Simulation summary

* ordered Hf₀.₅Zr₁.₅Zn [P4/mmm]: r2SCAN meta-GGA color coordinate L* 79, CIE 1976 a* coordinate 2, CIELAB b* 4, CIELAB chroma C* 5
* La₆Pt₅ [C2/m]: r2SCAN meta-GGA color coordinate L* 82, CIE 1976 a* coordinate -5, CIELAB b* 40, CIELAB chroma C* 41
* ScZrNiCu [F4̄3m]: r2SCAN meta-GGA color coordinate L* 71, CIE 1976 a* coordinate -7, CIELAB b* 3, CIELAB chroma C* 7
* Ta₂CSe₂ [R3̄m]: r2SCAN+rVV10 color coordinate L* 64, CIE 1976 a* coordinate 9, CIELAB b* 2, CIELAB chroma C* 9
* Hf₄Ru₅Ga [P4/mmm]: r2SCAN meta-GGA color coordinate L* 75, CIE 1976 a* coordinate 1, CIELAB b* 1, CIELAB chroma C* 1
* RhPd6Ag [P4/mmm]: r2SCAN meta-GGA color coordinate L* 87, CIE 1976 a* coordinate 1, CIELAB b* 2, CIELAB chroma C* 3
* Ta₄W₅Mo₄ [C2/m]: r2SCAN meta-GGA color coordinate L* 80, CIE 1976 a* coordinate 1, CIELAB b* 3, CIELAB chroma C* 3
* K₂PtPaO₆ [Fm3̄m]: r2SCAN meta-GGA color coordinate L* 43, CIE 1976 a* coordinate -2, CIELAB b* -10, CIELAB chroma C* 10
* Ti₄SnC₂P [P6̄m2]: r2SCAN meta-GGA color coordinate L* 75, CIE 1976 a* coordinate 3, CIELAB b* 4, CIELAB chroma C* 5
* SrCu₂Al₉ [I4₁/amd]: r2SCAN meta-GGA color coordinate L* 90, CIE 1976 a* coordinate 1, CIELAB b* 2, CIELAB chroma C* 2
* BaGa₂Sn [Pnma]: r2SCAN meta-GGA color coordinate L* 80, CIE 1976 a* coordinate 2, CIELAB b* 0.00, CIELAB chroma C* 2
* Ba₃Al₂Ge₂ [Immm]: r2SCAN meta-GGA color coordinate L* 70, CIE 1976 a* coordinate 2, CIELAB b* -4, CIELAB chroma C* 5
* Sc₃IrIn₃Ge₂ [P6̄2m]: r2SCAN meta-GGA color coordinate L* 75, CIE 1976 a* coordinate 4, CIELAB b* -4, CIELAB chroma C* 6
* ordered Hf₀.₂₅Zr₀.₇₅Rh [P4/mmm]: r2SCAN meta-GGA color coordinate L* 69, CIE 1976 a* coordinate 9, CIELAB b* 8, CIELAB chroma C* 12
* ZnGa₅Bi [P4/mmm]: r2SCAN meta-GGA color coordinate L* 95, CIE 1976 a* coordinate 0.00, CIELAB b* 2, CIELAB chroma C* 2
* Au₂CuAl [I4̄m2]: r2SCAN meta-GGA color coordinate L* 84, CIE 1976 a* coordinate 2, CIELAB b* 6, CIELAB chroma C* 7
* La₄Bi₂AsN₂ [C2/m]: r2SCAN+rVV10 color coordinate L* 61, CIE 1976 a* coordinate -2, CIELAB b* -5, CIELAB chroma C* 5
* Sc₄Mg₃Co [P4/mmm]: r2SCAN meta-GGA color coordinate L* 77, CIE 1976 a* coordinate 1, CIELAB b* 0.00, CIELAB chroma C* 1
* La2Pt3Ga4Sn [P-4m2]: r2SCAN meta-GGA color coordinate L* 77, CIE 1976 a* coordinate 3, CIELAB b* 2, CIELAB chroma C* 3
* TiTaRhAu [P4mm]: r2SCAN meta-GGA color coordinate L* 78, CIE 1976 a* coordinate -2, CIELAB b* 0.00, CIELAB chroma C* 2
* Ba₆In₂N [Fm3̄m]: r2SCAN meta-GGA color coordinate L* 68, CIE 1976 a* coordinate -3, CIELAB b* 16, CIELAB chroma C* 16
* Mg3Rh2Sn2 [R-3m]: r2SCAN meta-GGA color coordinate L* 76, CIE 1976 a* coordinate 1, CIELAB b* 0.00, CIELAB chroma C* 1
* YRhSn [Pnma]: r2SCAN meta-GGA color coordinate L* 74, CIE 1976 a* coordinate -1, CIELAB b* 5, CIELAB chroma C* 5
* SrPd₈Cu₄ [I4/mmm]: r2SCAN meta-GGA color coordinate L* 79, CIE 1976 a* coordinate 1, CIELAB b* 4, CIELAB chroma C* 4